According to DFT-r2SCAN, CaLaMnSbO6 in #7 has a largest atomic moment of 4.13 μB, a magnetisation of 0.00 T and a lead of parallel spins over the best other order of -20 meV per magnetic atom.

At the DFT-r2SCAN level, ErLuIn in #194 (remark: 4f moments left out; the magnetic order is undecided) shows a largest atomic moment of 0.15 μB, a magnetisation of 0.06 T, a size of the spin polarisation at Fermi level of 40 % and a lead of parallel spins over the best other order of 1 meV per magnetic atom.

At the DFT-r2SCAN level, La3Cu2Ge4 in #189 shows a largest atomic moment of 0.10 μB, a magnetisation of 0.05 T, a size of the spin polarisation at Fermi level of 50 % and a lead of parallel spins over the best other order of 20 meV per magnetic atom.

According to DFT-r2SCAN, Ca2FeO3Br in P4/nmm has a largest atomic moment of 3.60 μB, a magnetisation of 0.00 T and a lead of parallel spins over the best other order of -276 meV per magnetic atom.